DFT results

I1 P1 Zn2 (R3m) by PBE+D3(BJ) → lattice constant a 4.044 Å, lattice constant c 21.32 Å, density 4.762 g/cm³, mean distance to the nearest neighbour 2.403 Å, mean spacing of the layers 7.106 Å
Ge1 Si3 Ti1 Zr1 (C222) by PET-OMat-S (machine-learned potential) → formation energy -0.49 eV/atom